DFT results

DFT-PBEsol run on Au8Cu [I4/mmm], (001) surface plane, 3.9 Å thick layer (remark: doubtful) finished: average DOS within approximately ±0.2 eV of the Fermi level = 0.328 states/eV per atom
MVS run on CuClI [P-1], (100) surface, 12.0 Å film finished: average DOS within approximately ±0.2 eV of the Fermi level = 0.987 states/eV per atom
r²SCAN+rVV10 run on AuSn3Sb [P21/c], (001) surface, 5.9 Å film (remark: doubtful) finished: average DOS within approximately ±0.2 eV of the Fermi level = 0.493 states/eV per atom
DFT (LDA) run on Fe7Ni2, (0001) film, about 7 Å thick ({111} on the underlying cubic axes), with Ru for the outermost Fe finished: average DOS within approximately ±0.2 eV of the Fermi level = 1.758 states/eV per atom, spin polarization near EF = 15.10 %, largest on-site spin moment = 2.158 μB
EV93 run on ScAl2Si2 [P-3m1] finished: average DOS within approximately ±0.2 eV of the Fermi level = 0.360 states/eV per atom
DFT (r2SCAN) run on Sr2Cu3O5 [Cmmm], (100) surface plane, 5.8 Å thick layer finished: average DOS within approximately ±0.2 eV of the Fermi level = 0.272 states/eV per atom
HSE12 run on Ni6SbTe2 [I4mm], (100) surface plane, 7.5 Å thick layer finished: average DOS within approximately ±0.2 eV of the Fermi level = 0.376 states/eV per atom
r²SCAN+SOC run on PtAg5 [P4/mmm] finished: average DOS within approximately ±0.2 eV of the Fermi level = 0.346 states/eV per atom
DFT-PBEsol run on MgPdAuZn, (110) film, about 13 Å thick, with Ag for the outermost Au finished: average DOS within approximately ±0.2 eV of the Fermi level = 0.392 states/eV per atom
DFT-PBEsol run on Sr2Bi3 [Immm] finished: average DOS within approximately ±0.2 eV of the Fermi level = 0.482 states/eV per atom, G_Hill = 17.94 GPa, modulus of elasticity (Hill average) = 46.56 GPa, Poisson's ratio from the Hill-averaged bulk and shear moduli = 0.298, longitudinal sound velocity vl (polycrystalline) = 2.837 km/s, shear sound speed (polycrystalline) = 1.522 km/s
r²SCAN+D3(BJ) run on CuRuBr6 [C2/m] (remark: doubtful) finished: average DOS within approximately ±0.2 eV of the Fermi level = 0.512 states/eV per atom, spin polarization near EF = 1.95 %
DFT (r2SCAN) run on RhCu4Zn5 [P4/mmm], (110) surface plane, 4.2 Å thick layer (remark: doubtful) finished: average DOS within approximately ±0.2 eV of the Fermi level = 0.422 states/eV per atom
r²SCAN+D3(BJ)+SOC run on SrBiAs [Cmcm] (remark: doubtful) finished: average DOS within approximately ±0.2 eV of the Fermi level = 0.228 states/eV per atom
MS-PBEl run on LaN2 [Fm-3m] finished: average DOS within approximately ±0.2 eV of the Fermi level = 1.389 states/eV per atom, mean Fermi velocity ⟨vF⟩ = 3.045 10⁵ m/s
DFT (r2SCAN) run on SnGe3 [I-42d] finished: average DOS within approximately ±0.2 eV of the Fermi level = 0.007 states/eV per atom
DFT (r2SCAN) run on Au4Zn [R-3m], (10-11) surface plane, 10.0 Å thick layer finished: average DOS within approximately ±0.2 eV of the Fermi level = 0.292 states/eV per atom
HSEsol run on La2PtPd2 [Immm], (001) surface, 12.1 Å film finished: average DOS within approximately ±0.2 eV of the Fermi level = 0.568 states/eV per atom
SG4 run on Ti3MoGa2 [Cmmm], (100) surface, 6.4 Å film finished: average DOS within approximately ±0.2 eV of the Fermi level = 1.281 states/eV per atom
TM run on RuRh2Pt [P4mm], (110) surface plane, 7.6 Å thick layer finished: average DOS within approximately ±0.2 eV of the Fermi level = 1.540 states/eV per atom
hybrid DFT (HSE06) run on MgLaCu2Ga2 [P-3m1] finished: average DOS within approximately ±0.2 eV of the Fermi level = 0.470 states/eV per atom
HISS run on Sc2Pd2Ag [P4/mbm], (100) surface plane, 7.3 Å thick layer (remark: doubtful) finished: average DOS within approximately ±0.2 eV of the Fermi level = 0.850 states/eV per atom
DFT-PBEsol run on BaZn2AlGe [I4mm], (100) surface plane, 11.1 Å thick layer finished: average DOS within approximately ±0.2 eV of the Fermi level = 0.354 states/eV per atom
SCAN+rVV10 run on CoNi2Al4 [R-3m], (0001) surface plane, 12.9 Å thick layer finished: average DOS within approximately ±0.2 eV of the Fermi level = 0.166 states/eV per atom
DFT-PBEsol run on LaZnGa3, (100) film, around 9 Å in thickness (remark: doubtful) finished: average DOS within approximately ±0.2 eV of the Fermi level = 0.434 states/eV per atom
r²SCAN+rVV10 run on WMo2Cr [P4mm], (110) surface plane, 8.7 Å thick layer finished: average DOS within approximately ±0.2 eV of the Fermi level = 0.804 states/eV per atom
r²SCAN+rVV10 run on Fe3Ni2 [Pmna], (001) surface plane, 11.3 Å thick layer finished: average DOS within approximately ±0.2 eV of the Fermi level = 0.685 states/eV per atom, spin polarization near EF = -61.55 %, largest on-site spin moment = 3.002 μB
DFT-PBEsol run on TaW4Mo [P21/m], (001) surface plane, 15.5 Å thick layer finished: average DOS within approximately ±0.2 eV of the Fermi level = 0.553 states/eV per atom
optPBE-vdW run on Ca5PdAu4, (110) film, thickness ≈ 8 Å, Ag substituted for the outermost Au finished: average DOS within approximately ±0.2 eV of the Fermi level = 0.609 states/eV per atom
r²SCAN+D3(BJ) run on Ti2NAs [R3m] finished: average DOS within approximately ±0.2 eV of the Fermi level = 0.181 states/eV per atom, mean Fermi velocity ⟨vF⟩ = 3.914 10⁵ m/s
hybrid DFT (HSE06) run on CaRhCoP2 [I-4m2], (100) surface, 3.9 Å film finished: average DOS within approximately ±0.2 eV of the Fermi level = 0.295 states/eV per atom, spin polarization near EF = 0.64 %, largest on-site spin moment = 1.357 μB
vdW-DF3-opt2 run on GaSb (gallium antimonide) [I-4m2], (100) surface plane, 10.9 Å thick layer finished: average DOS within approximately ±0.2 eV of the Fermi level = 0.374 states/eV per atom
TASK run on MoAs2 (molybdenum diarsenide) [C2/m], (110) surface plane, 6.1 Å thick layer finished: average DOS within approximately ±0.2 eV of the Fermi level = 0.640 states/eV per atom